{"compound": "Li₄EuIn", "space_group": "#216", "method": "DFT (r2SCAN)", "bulk modulus [GPa]": 23}
{"compound": "Mg₃V₄(PO₄)₆", "space_group": "#2", "method": "r2SCAN+U", "bulk modulus [GPa]": 131}
{"compound": "RbAuI₃", "space_group": "#12", "method": "r2SCAN+rVV10", "bulk modulus [GPa]": 15}
{"compound": "MgTaPd₆", "space_group": "#123", "method": "DFT (r2SCAN)", "bulk modulus [GPa]": 173}
{"compound": "Zr₃TiPb₂N₂", "space_group": "#156", "method": "DFT (r2SCAN)", "bulk modulus [GPa]": 134}
{"compound": "YHg", "space_group": "#221", "method": "r2SCAN+rVV10", "bulk modulus [GPa]": 77}
{"compound": "Al₃SeS₃", "space_group": "#217", "method": "DFT (r2SCAN)", "bulk modulus [GPa]": 72}
{"compound": "CuGe2Sb3", "space_group": "Cc", "method": "DFT (r2SCAN)", "bulk modulus [GPa]": 56}
{"compound": "Co₄Ni", "space_group": "#87", "method": "DFT (r2SCAN)", "bulk modulus [GPa]": 215}
{"compound": "Cr3Si", "space_group": "Pm-3n", "system": "no spin", "method": "DFT (r2SCAN)", "bulk modulus [GPa]": 269}
{"compound": "ScWSi", "space_group": "#62", "method": "r2SCAN+rVV10", "bulk modulus [GPa]": 165}
{"compound": "Cu₃Ag₄", "space_group": "#139", "method": "DFT (r2SCAN)", "bulk modulus [GPa]": 120}
{"compound": "InSbTe₃", "space_group": "#62", "method": "r2SCAN+rVV10", "bulk modulus [GPa]": 18}
{"compound": "In₂TeS", "space_group": "#187", "method": "r2SCAN+rVV10", "bulk modulus [GPa]": 27}
{"compound": "La2Al7", "space_group": "P-3m1", "method": "DFT (r2SCAN)", "bulk modulus [GPa]": 73}
{"compound": "PbBi₂S₄", "space_group": "#166", "method": "r2SCAN+rVV10", "bulk modulus [GPa]": 39, "expt.": "PbBi2S4 (galenobismutite, Pnma): bulk modulus 43.9 GPa (single crystal, single-crystal X-ray diffraction)"}
{"compound": "VRu4Ga3", "space_group": "I4/mmm", "method": "DFT (r2SCAN)", "bulk modulus [GPa]": 243}
{"compound": "MgTiGa₂", "space_group": "#123", "method": "DFT (r2SCAN)", "bulk modulus [GPa]": 86}
{"compound": "Zr₂ZnGa₃", "space_group": "#8", "method": "DFT (r2SCAN)", "bulk modulus [GPa]": 119}
{"compound": "Al₂IrO₆", "space_group": "#150", "method": "DFT (r2SCAN)", "bulk modulus [GPa]": 221}
{"compound": "HfTaSe", "space_group": "#129", "method": "r2SCAN+D4", "bulk modulus [GPa]": 69}
{"compound": "Mn₁₆Rh₁₅GaSi₁₆", "space_group": "#8", "method": "DFT (PBEsol)", "bulk modulus [GPa]": 167}
{"compound": "InGaTe", "space_group": "#11", "method": "DFT (r2SCAN)", "bulk modulus [GPa]": 31}
{"compound": "Ca2AlO3I", "space_group": "P4/nmm", "method": "DFT (r2SCAN)", "bulk modulus [GPa]": 43}